Computed values

Calculations on an As substitutional on Se in CuGdOSe in P4/nmm (1 out of 8) with HSE06 (remark: doubtful) yield a total spin magnetic moment of the cell of 55 μB.
Calculations on a (001) film of SnLa (~13 Å thick, outermost La replaced by Sr) with r²SCAN yield a N(E) within ~0.2 eV of EF of 0.817 states/eV per atom.
Calculations on Zr4NiAg in P4/mcc with PBEsol yield a N(E) within ~0.4 eV of EF of 1.244 states/eV per atom.
With PBEsol+DMFT, we obtain for rhombohedral CuLaO₃ a largest persistent d-electron local moment in the paramagnet of 0.112 μB and a largest instantaneous d-electron local moment of 0.942 μB.
Calculations on a neutral P-on-Al antisite (site 1 of 4) in Al₄In₂PSb₅ in P1 (24-atom supercell, elemental reference states) with vdW-DF-cx (remark: doubtful: it includes the strain energy of another functional's geometry) yield an E_form of 1.69 eV.
Calculations on Cu₂MgSiSe₃Te in Cm with r²SCAN+SOC yield an effective mass of electrons of 0.16 m₀.
With r²SCAN, we obtain for Ni₃Se₄O₁₀Cl₂ in C2/m (remark: not the ground state) a maximum site-projected spin moment of 1.678 μB.
Calculations on GaCr₃Zn₂Se₈ in R3̄m with r²SCAN (remark: not the ground state) yield an a-axis lattice constant of 7.476 Å and a lattice parameter c of 18.32 Å.
Calculations on ZrPtSe2Te2 in P3m1 with r²SCAN+D3(BJ) yield an a-axis lattice constant of 3.871 Å and a lattice parameter c of 11.89 Å.
With HSE06, we obtain for ZrMoN in P4/nmm a computed E_gap of 0.00 eV.
Calculations on ordered W₀.₂Mo₀.₈Ge₂ in Fmmm with PBEsol yield a lowest Γ-point phonon frequency excluding acoustic modes (imaginary reported as negative) of 83.79 1/cm.
With PBEsol, we obtain for the (110) surface of TiVCoAl in F-43m (4.2 Å film) a maximum site-projected spin moment of 1.974 μB.
With r²SCAN, we obtain for a neutral Nb-on-Sc antisite in Sc2NbB6 in P6/mmm (27-atom cell, from the pure elements) an E_form of -0.04 eV.
Calculations on a Sr substitutional on Rb in ZrCu₂Rb₂S₄ in P1̄ (1 out of 6) with r²SCAN yield a ΔE_sub of -0.64 eV.
With HISS+SOC, we obtain for a (1 1 0)-oriented scandium niobate surface in C2/m (3.7 Å thick) (remark: doubtful: it includes the strain energy of another functional's geometry) a specific surface energy of 0.70 J m-2.
Calculations on a neutral Zn-site vacancy (site 2 of 3) in ordered Mg₀.₄Zn₀.₆S₀.₄Te₀.₆ in Cm (30 atoms per supercell) with r²SCAN yield a mean radial displacement of the defect's first coordination shell (positive outward) of 0.115 Å and a largest displacement magnitude among host-lattice atoms of 0.354 Å.
With PBEsol+DMFT, we obtain for a (0 0 1)-oriented CoMn₂ surface in I4₁/amd (5.2 Å thick) (remark: not the ground state) a largest persistent d-electron local moment in the paramagnet of 2.982 μB and a largest instantaneous d-electron local moment of 3.312 μB.
Calculations on a neutral Cl interstitial in CsCaMnCl6 in C2 (27-atom cell) with HISS yield a computed HOMO-LUMO energy gap ΔEHL of 1.791 eV, a total spin magnetic moment of the cell of 11 μB and a maximum site-projected spin moment of 3.886 μB.
Calculations on Cs2KRbAs6 in Fmm2 with PBEsol (remark: doubtful: the cell and its end members may not have kept one structure) yield a ΔE_mix vs. Fmmm CsRbAs₃ and Fmmm CsKAs₃ of 1.427 meV atom⁻¹.
Calculations on neutral H in an interstitial position in CoScP in Pnma (24-atom supercell, elemental reference states) with optB88-vdW (remark: doubtful: it includes the strain energy of another functional's geometry) yield an E_form of 0.27 eV.
With r²SCAN, we obtain for Mg4ZnSe5 in R3m an effective mass of electrons of 0.20 m₀.
Calculations on RuSnPb in Ima2 with r²SCAN yield a mean nearest-neighbour (NN) distance of lead for a coordination number of 15 of 3.292 Å.
Calculations on Mn substituting for W (12-fold site) in W in Pm-3n (1 in 32) with AM05 yield a N(E) within ~0.4 eV of EF of 0.487 states/eV per atom, a spin polarization around the Fermi energy of 5.25 %, a total spin magnetic moment of the cell of 0.957 μB and a maximum site-projected spin moment of 1.093 μB.
With r²SCAN, we obtain for a Sn substitutional on Ga (site 2 of 2) in Ga₂MnS₂Se₂ in P1 (1 out of 10) a computed max. energy gap near EF of 0.856 eV and a computed HOMO-LUMO energy gap ΔEHL of 0.522 eV.